Simulation summary

HSE06 run on B4 ZnO, Na-H pair (Na_Zn–Hᵢ), in its lowest form at each charge (remark: not checked against measurements) finished: lowest eigenvalue of the elastic dipole tensor in charge state 0 (positive for lattice expansion) = 7.9 eV, intermediate eigenvalue of the elastic dipole tensor in charge state 0 (positive for lattice expansion) = 8.6 eV, largest principal value of the elastic dipole tensor in charge state 0 (positive for lattice expansion) = 9.1 eV
LAK on r2SCAN geometries run on a-GaZnO (Ga:Zn = 1:5), Zn atom (neighbours O at 1.99, 2.01, 2.02 and 2.02 Å; H at 1.83 Å; nearest metal Ga at 2.94 Å; 1.83 Å from the defect) at interstitial H (charge 0; as H on metal; nearest metals Zn at 1.7 Å, Zn at 1.8 Å, Zn at 3.0 Å, Zn at 3.1 Å and Zn at 3.3 Å) (remark: a learned potential made the glass; this form is never the stable one in HSE06) finished: integrated s spin density within the atom's PAW sphere = -0.009 electrons, p-projected spin density integrated over the atomic PAW sphere = -0.005 electrons, local d spin magnetization in the PAW sphere = 0.064 electrons
r2SCAN+rVV10 run on disordered RuO₂ adlayer on Ru(0001) with surface OH coverage of 3.8 per nm² (model of native RuOx on Ru), reaction MoCl5 → MoCl4* + Cl* at a full inhibitor layer of bis(dimethylamino)dimethylsilane (bound by SiMe2(NMe2)2 + H* → SiC4H12N* + C2H7N; 1.9 per nm²), 1.57 nm² cell (remark: not checked against measurements; one patch of a glass that a learned potential made; other bonds change too) finished: reaction energy before product desorption, relative to the separated reactants = -2.13 eV
HSE06 run on As dangling bond (backed by one As, one Ga and one In) with added H near the interface of Al2O3 on As-terminated In0.5Ga0.5As(001), 0.9 Å into the In0.5Ga0.5As from interface 1, the upper As-terminated (001) face of In0.5Ga0.5As against Al2O3 (remark: one site in one model; a lower structure may be missing; not checked against measurements) finished: H removal energy referenced to the free atom at EF = (Ec + Ev)/2 of In₀.₅Ga₀.₅As (positive if bound) = 2.73 eV, Eb vs. free H atom (EF = Ec of In₀.₅Ga₀.₅As, > 0 if bound) = 2.47 eV
ωB97M-V/SMD//B3LYP-D4 run on the second transition state in the aqueous cleavage of the Si-N bond of Si(OH)3-NHBH2 (a cluster model of SiBN) by acid hydrolysis with H3O⁺, 3 further explicit waters, etchant at 1 mol/L, associative path; at this point: Si-N breaks and 2 H transfers finished: WBI of the Si–N bond to the leaving group = 0.33, intrinsic atomic orbital partial charge on the central silicon atom = 1.88 e, net atomic charge of the leaving N from IAO population analysis = -0.82 e
r2SCAN+rVV10 on rescaled rev-vdW-DF2 geometries run on single Br_Al defect 2.8 Å beneath the Al-terminated RuAl(100) surface (remark: the same calculation in rev-vdW-DF2 missed its lab check on pure metals) finished: reaction energy for substituting Br for Al, consuming HBr(g) and yielding ½ H₂(g) and Al(s) = 5.05 eV, energy of segregation from the corresponding site 5.8 Å deep to this site (negative if favorable) = 0.29 eV
transition-state theory on HSE06-D3(BJ)//r2SCAN+rVV10 with a ωB97M-V cluster correction run on β-Si3N4(0001) with 6.0 F and 6.0 NH per nm², etch step (*N)2(*NH)SiF + H2O(g) → (*N)2SiF(OH)···*NH2 (H2O adding across the Si-N back bond (to *NH)), 1.50 nm² cell (remark: r2SCAN+rVV10 missed its lab check on barriers) finished: log10 of the forward rate per vacant site (s⁻¹) from the gas at a reactant partial pressure of 1 Torr and 25 °C = -21.6, log10 of the forward rate per vacant site (s⁻¹) from the gas at a reactant partial pressure of 1 Torr and 250 °C = -11.6, log10 of the forward rate per vacant site (s⁻¹) from the gas at a reactant partial pressure of 1 Torr and 600 °C = -6.2, log10 of the elementary-step rate constant in s⁻¹ from the adsorbed state at T = 25 °C = -17.6, log10 of the elementary-step rate constant in s⁻¹ from the adsorbed state at T = 250 °C = -5.4, log10 of the elementary-step rate constant in s⁻¹ from the adsorbed state at T = 600 °C = 1.0
harmonic transition-state theory on optB88-vdW//rev-vdW-DF2 run on the reaction Mo(OH)F4* → MoF4* + OH* on Mo(110) (remark: the same calculation in rev-vdW-DF2 missed its lab check on barriers) finished: decadic logarithm of the forward rate coefficient in s⁻¹ at 200 °C = 12.2, decadic logarithm of the forward rate coefficient in s⁻¹ at 300 °C = 12.4, decadic logarithm of the forward rate coefficient in s⁻¹ at 400 °C = 12.5, lg(k_rev/s⁻¹) at 300 °C, site-normalised, unit coverages = 7.0
scalar-relativistic PBE0 run on an isolated pair of neutral Nb and Ir atoms, lowest electronic state found, classical scattering by the repulsive part of the potential, by centre-of-mass energy (remark: not checked against measurements) finished: σm at 100 eV = 4.78 Å², σm at 300 eV = 3.27 Å², σm at 1000 eV = 1.95 Å², σm at 3000 eV = 1.09 Å²
HSE06-D3(BJ)//r2SCAN+rVV10 run on methylated amorphous SiO2 (a model of SiOCH), with 2.8 Si-CH3 and 1.4 OH per nm², tetraisopropoxohafnium adsorbed, 1.45 nm² cell (remark: not checked against measurements; one patch of a glass that a learned potential made; the slab may have a lower form) finished: molecular E_ads, negative for exothermic adsorption = -1.48 eV
harmonic transition-state theory on rev-vdW-DF2 run on reaction Si2* → 2 Si* on Si-terminated tetragonal WSi2(112) (remark: this method missed its lab check on barriers; the saddle has no imaginary mode on a rigid slab; the surface itself rearranges) finished: lg(k_rev/s⁻¹) at 300 °C, site-normalised, unit coverages = 12.0
HSE06 run on diamond cubic Si (Fd-3m), interstitial Al, in its lowest form at each charge finished: defect level E(+2/+1) − Ev, hydrostatic strain with ΔV/V₀ = -1.5% = 0.188 eV, defect level E(+2/+1) − Ev, hydrostatic strain with ΔV/V₀ = +1.5% = 0.184 eV, (+2/+1) charge transition level above the VBM at -2% biaxial strain in the (001) plane = 0.079 eV, (+2/+1) charge transition level above the VBM at +2% biaxial strain in the (001) plane = 0.000 eV, CTL (+2/+1) referenced to the valence band edge at -1% strain, uniaxial loading along [110] = 0.111 eV, CTL (+2/+1) referenced to the valence band edge at +1% strain, uniaxial loading along [110] = 0.143 eV
HSE06-D3//r2SCAN+rVV10 run on MeOH adsorbed on hydroxylated hexagonal La2O3(0001), with 10.0 OH per nm², coverage 0.83 per nm², intact (remark: not checked against measurements; one of several forms of this termination; the surface is metastable, as it has a lower form; a bond of the surface opens) finished: electronic adsorption energy ΔE_ads, exothermic negative = -1.08 eV
r²SCAN run on B substituting for Si at the Σ9 (221)[1-10] symmetric tilt grain boundary in fluorite CoSi2, substituting on the most compressed Si site, one solute atom per 1.27 nm² (remark: not checked against measurements) finished: segregation energy from substitutional solution in the CoSi₂ bulk (negative when the solute is bound) = -1.06 eV
PBE0-D3(BJ)//ωB97X-D3(BJ) run on the gas-phase ion-pair formation e⁻ + BMe2(OCH2CF3) → BMe(OCH2CF3)⁺ + CH3⁻ + e⁻ (remark: not checked against measurements) finished: thermochemical threshold Eth(0 K) = 10.57 eV
r²SCAN run on Zn/Zr co-substituted wurtzite GaN with cation-site fractions of 25% Zn and 25% Zr, stress-free, one quasi-random Ga24Zn12Zr12N48 cell, single domain (remark: not checked against measurements) finished: e33 piezoelectric coefficient = 2.63 C/m², e31 piezoelectric coefficient = -0.53 C/m², e15 piezoelectric coefficient = -0.25 C/m², e31,f piezoelectric coefficient of a substrate-clamped film = -2.03 C/m²